First-principles data

| crystal | space group | case | functional | remark | result |
|---|---|---|---|---|---|
| AgCuHgGeSe₄ | I4̄, #82 | neutral Se monovacancy, 32-atom cell | DFT-r2SCAN | - | average displacement of first-nearest-neighbor atoms away from the defect site 0.042 angstrom; largest host-atom relaxation distance 0.794 angstrom |
| ordered InTe₀.₅S₀.₅ | R3m, #160 | free-standing 2D crystal, 3 layers | DFT (LDA) | doubtful | CBM depth below vacuum 5.79 eV |
| Mg14InSn | P4/mmm | Ag substituting for Mg (site 2 of 5), 1 in 28 | DFT-r2SCAN | - | ΔE_sub -0.30 eV |
| CrIr₂Zn | P4/mmm, #123 | (110) surface plane, 3.8 Å film | DFT-r2SCAN | - | mean density of states in a window of roughly ±0.2 eV centred on EF 1.115 states/eV per atom |